Computed values

Task: estimate the r2SCAN+rVV10 result for the etch step (*Si)Si(OH)3 + H2O(g) + H2O(g) → *SiH + H2O(g) + Si(OH)4(g) (H2O breaking the last Si-Si back bond, with a second H2O as the proton's relay; once the site has reacted with 2 H2O) on Si(111), with one H on each top Si atom (1.15 nm² cell) (remark: not checked against measurements; may include the relief of strain in an etched pit).
Answer: energy of the separated products relative to the separated reactants -1.39 eV, ΔE_rxn from isolated reactants to adsorbed products (before desorption) -2.26 eV and E_des (both gaseous products together) 0.87 eV

Q: What does r2SCAN give for an O atom (bonded to 2 Ga and 1 Zn at 1.84 to 2.02 Å) in amorphous In-Ga-Zn oxide (In:Ga:Zn = 2:2:1) (defect-free, quenched sample 3) (remark: such values missed their lab check; a learned potential made the glass)?
A: The C_Q(¹⁷O) is 5.28 MHz and the electric field gradient asymmetry parameter is 0.64.